Computed values

Formula; Space group; Functional; Alloy formation enthalpy from the I4/m parent compounds Co4Si and Co4Ge [meV per atom]; Poisson's ratio ν_H in the Hill approximation; Isotropic aggregate V_P [km s⁻¹]; v_t (polycrystal) [km s⁻¹]; Debye temperature Θ_D from the average sound velocity [K]
ordered Co4Si0.5Ge0.5; P4/m; PBEsol; -0.618; 0.341; 6.102; 2.995; 456.9